Computed values

1. amorphous InGaZnO4 of low density (5.53 g/cm³), O atom (bonded to 1 In, 2 Ga and 1 Zn; 3.08 Å from the defect) at interstitial H (charge -1; as H on metal; nearest metals Zn at 1.8 Å, In at 1.9 Å, Ga at 2.6 Å, Zn at 2.7 Å and Ga at 3.4 Å): r2SCAN (remark: not checked against measurements; a learned potential made the glass; usually not the lowest form at this charge; without the cell's charged background, about 0.2 eV higher per unit of positive charge; with the core hole its sign may differ) initial-state O 1s core-level binding energy shift relative to the O average in the defect-free film 0.46 eV, initial-state contribution to the O 1s binding energy shift, referenced to the same atom with no defect present 0.07 eV